Task: estimate the LDA result for Hf0.5Zr0.5O2:Ca (Pca2₁, 3.12% cation-site substitution, 1.56% of O sites vacant for charge balance) (stress-free, one Zr16Hf15CaO63 SQS, monodomain, 1 = long axis, 3 = polarization direction with fluorite as the nonpolar reference) (remark: not checked against measurements).
Answer: elastic constant C11 397 GPa, elastic constant C22 391 GPa, elastic constant C33 384 GPa, elastic constant C23 135 GPa, elastic constant C13 135 GPa and elastic constant C12 166 GPa

Q: What does HSE06 (relaxed in HSE06) give for F_O in amorphous In-Ga-Zn-O (In:Ga:Zn = 2:2:1) (E_F = E_CBM, chemical potentials from ½F2 and ½O2, O site with bonds of 1.93 Å to Ga, 2.09 and 2.15 Å to In and 2.15 Å to Zn before substitution) (remark: a learned potential made the glass; not checked against measurements; one site in one model; includes a lasting rearrangement of the glass)?
A: The formation energy (charge -1) is 0.30 eV.